PBEsol predicts that the (10-10) surface of Hf2CN (P-3m1) (11.0 Å film) has a specific surface energy of 2.77 J/m^2.

PBEsol predicts that the (0001) face of VGaSb (P3112, no. 151) (9.3 Å slab) has a specific surface energy of 1.20 J/m^2.

SevenNet-0+D3(BJ) (machine-learned potential) predicts that the (001) surface of MgZr2O5 (Cmcm) (10.4 Å film) has a specific surface energy of 1.67 J/m^2.

PBEsol predicts that the (100) face of MnP-type NiSi (7.8 Å slab) (remark: doubtful: it includes the strain energy of another functional's geometry) has a specific surface energy of 2.43 J/m^2.

r2SCAN predicts that the (10-10) surface of w-BN (P63mc) (8.8 Å film) (remark: doubtful: it includes the strain energy of another functional's geometry) has a specific surface energy of 2.12 J/m^2.

PET-OMat-S (machine-learned potential) gives the (11-20) surface of NbMoN2 (P-6m2) (4.4 Å film) a specific surface energy of 1.57 J/m^2.

PET-OMat-S (machine-learned potential) gives the (100) face of PtPdGeSi (Pmn21, no. 31) (7.1 Å slab) a specific surface energy of 1.14 J/m^2.

PBE gives the (100) face of Ga2AlSb3 (I-4m2, no. 119) (8.8 Å slab) a specific surface energy of 0.47 J/m^2.

revPBE+D3(BJ) predicts that the (0001) face of ilmenite MgSnO3 (14.1 Å slab) (remark: doubtful: it includes the strain energy of another functional's geometry) has a specific surface energy of 1.58 J/m^2.

PET-MAD-S 1.6 (machine-learned potential) gives the (11-20) face of InGaNAs (P3m1, no. 156) (3.7 Å slab) a specific surface energy of 0.48 J/m^2.

PBE predicts that the (0001) surface of rhombohedral Bi (R-3m) (11.5 Å film) (remark: doubtful: it includes the strain energy of another functional's geometry) has a specific surface energy of 0.13 J/m^2. In the lab, Bi (phase not stated) shows a mean surface energy of 0.55 J/m² (523 K).

r2SCAN gives the (11-20) face of ordered AlP0.5Sb0.5 (R3m, no. 160) (8.2 Å slab) (remark: doubtful: it includes the strain energy of another functional's geometry) a specific surface energy of 0.65 J/m^2.

rigid-ion Morse (force field) gives the (001) face of α-cristobalite SiO2 (5.3 Å slab) a specific surface energy of 2.30 J/m^2. In experiments on SiO2 (amorphous), the mean surface energy is 0.259 J/m² (296 K, surface enthalpy, dried precipitated silica gel, heat of solution calorimetry).

r2SCAN gives the (11-20) surface of PtHg2GaPb2 (R-3m) (7.1 Å film) (remark: doubtful: it includes the strain energy of another functional's geometry) a specific surface energy of 0.50 J/m^2.

vdW-DF-C09 predicts that the (11-20) face of LaY (P-6m2, no. 187) (10.7 Å slab) (remark: doubtful: it includes the strain energy of another functional's geometry) has a specific surface energy of 1.20 J/m^2.

SCAN predicts that the (111) surface of L12 AuCu3 (Pm-3m) (8.6 Å film) (remark: doubtful: it includes the strain energy of another functional's geometry) has a specific surface energy of 1.34 J/m^2.

PBE gives the (110) face of fluorite-type LuH2 (Fm-3m, no. 225) (10.6 Å slab) a specific surface energy of 1.24 J/m^2.

r2SCAN predicts that the (100) face of ordered Cd0.5Hg0.5Se (Pmn21, no. 31) (11.0 Å slab) has a specific surface energy of 0.23 J/m^2.

rev-vdW-DF2 predicts that the (110) face of MoGeSi (I4mm, no. 107) (9.2 Å slab) (remark: doubtful: it includes the strain energy of another functional's geometry) has a specific surface energy of 2.14 J/m^2.

LDA predicts that the (010) surface of CdZnO2 (Pmn21) (18.3 Å film) (remark: doubtful: it includes the strain energy of another functional's geometry) has a specific surface energy of 2.35 J/m^2.

r2SCAN predicts that the (100) face of GeZrO4 (Cmmm, no. 65) (6.5 Å slab) has a specific surface energy of 0.84 J/m^2.

PBE predicts that the (001) surface of rock-salt ScN (Fm-3m) (4.5 Å film) (remark: doubtful: it includes the strain energy of another functional's geometry) has a specific surface energy of 1.23 J/m^2.

LDA gives the (110) face of NaBS2 (P21/c, no. 14) (8.5 Å slab) (remark: doubtful: it includes the strain energy of another functional's geometry) a specific surface energy of 0.41 J/m^2.

vdW-DF-cx predicts that the (110) surface of GeSiO4 (C2221) (10.2 Å film) (remark: doubtful: it includes the strain energy of another functional's geometry) has a specific surface energy of 0.98 J/m^2.

PBE predicts that the (010) face of NbW2 (Fmmm, no. 69) (11.4 Å slab) has a specific surface energy of 2.94 J/m^2.

PBE+D4 gives the (010) face of CdHg2ZnS4 (Cm, no. 8) (10.3 Å slab) (remark: doubtful: it includes the strain energy of another functional's geometry) a specific surface energy of 0.44 J/m^2.

PBEsol predicts that the (10-10) face of BaTl2 (P63/mmc, no. 194) (13.6 Å slab) has a specific surface energy of 0.84 J/m^2.

PBEsol predicts that the (100) face of LaPd2Ge2 (I4/mmm, no. 139) (8.7 Å slab) has a specific surface energy of 1.32 J/m^2.

PBEsol gives the (11-20) face of ilmenite-type MgGeO3 (9.9 Å slab) a specific surface energy of 1.52 J/m^2.

SevenNet-l3i5 (machine-learned potential) predicts that the (10-10) surface of MgZnSe2 (P63mc) (3.5 Å film) has a specific surface energy of 0.31 J/m^2.

r2SCAN gives the (11-20) face of Cs4CdAsP (R3m, no. 160) (9.3 Å slab) a specific surface energy of 0.24 J/m^2.

r2SCAN gives the (110) face of ordered AlP0.5As0.5 (Pmn21, no. 31) (13.6 Å slab) a specific surface energy of 0.83 J/m^2.